Calculated properties

formula & space group & system & method & remark & separation of the silicon–oxygen neighbours most extended by the load at 14.7% applied tensile strain [angstrom] \\
\hline
tetragonal silica & No. 92 & low cristobalite, [110] uniaxial tensile loading, transverse and shear stresses relaxed & r2SCAN & past the first instability in r2SCAN & 1.615 \\